Simulation summary

Compound & Space group & Case & Functional & Result \\
\hline
Nb5Ru4Si4 & I4/m & neutral Nb vacancy, site 2a at 0 0 0, Nb-rich & r2SCAN meta-GGA & defect formation energy (no ionic relaxation) 3.87 eV \\
Gd$_2$O$_{14}$S$_2$Te$_2$Zn & P$\bar{1}$, #2 & neutral Gd vacancy, Gd-rich chemical potentials & r2SCAN meta-GGA & defect formation energy (no ionic relaxation) 16.57 eV \\
Mn$_3$Ni$_5$ & Cmmm, #65 & neutral Ni vacancy, 4e site (0.25, 0.25, 0), under Ni-rich conditions & r2SCAN meta-GGA & defect formation energy (no ionic relaxation) 1.91 eV \\
AlMgNO & Pca2$_1$, #29 & neutral Al vacancy, Al-rich chemical potentials & r2SCAN meta-GGA & defect formation energy (no ionic relaxation) 10.71 eV \\
C$_2$NiSc & P4/nmm, #129 & neutral Sc vacancy, Sc-rich chemical potentials & r2SCAN meta-GGA & defect formation energy (no ionic relaxation) 5.48 eV \\
fresnoite (Ba$_2$O$_8$Si$_2$Ti) & - & neutral Si vacancy, Si-rich chemical potentials & r2SCAN meta-GGA & defect formation energy (no ionic relaxation) 15.64 eV; change in net magnetic moment 2 Bohr magnetons \\
CuInMg$_2$S$_4$ & I$\bar{4}$2m, #121 & neutral Mg vacancy, Mg-rich chemical potentials & r2SCAN meta-GGA & defect formation energy (no ionic relaxation) 5.01 eV \\
SrCa2LaPt & P4/mmm & neutral Ca vacancy, Ca-rich & r2SCAN meta-GGA & defect formation energy (no ionic relaxation) 2.24 eV \\
strontium sulfoapatite (O$_{24}$P$_6$SSr$_{10}$) & - & neutral S vacancy, S-rich chemical potentials & r2SCAN meta-GGA & defect formation energy (no ionic relaxation) 4.93 eV; change in net magnetic moment 0.0 Bohr magnetons \\
GaMg$_2$N$_4$P & Pmn2$_1$, #31 & neutral Ga vacancy, Ga-rich chemical potentials & r2SCAN meta-GGA & defect formation energy (no ionic relaxation) 7.79 eV \\
Lu$_2$O$_5$Ti & Pnma, #62 & neutral Ti vacancy, Ti-rich chemical potentials & r2SCAN meta-GGA & defect formation energy (no ionic relaxation) 16.14 eV; change in net magnetic moment 2 Bohr magnetons \\
La3Pt2Zn2Ge4 & Immm & neutral Ge vacancy, site 4j at 0.5 0 0.19, Ge-rich & r2SCAN meta-GGA & defect formation energy (no ionic relaxation) 2.50 eV \\
NiSb$_3$Zr$_5$ & P6$_3$/mcm, #193 & neutral Sb vacancy, Sb-rich chemical potentials & r2SCAN meta-GGA & defect formation energy (no ionic relaxation) 4.21 eV \\